Computed values

- argutite (GeO2), O vacancy (VO), charge +1, spin 1/2, about C2v symmetry, nucleus: Ge with 5 O at 1.82 to 1.90 Å, with the most spin, mean of 2 alike: DD-PBE0 on HSE06 geometries (remark: this charge is never the stable one) quadrupole coupling eQVzz/h of ⁷³Ge 18.3 MHz, net spin on the atom (in its Voronoi cell) 0.219 electrons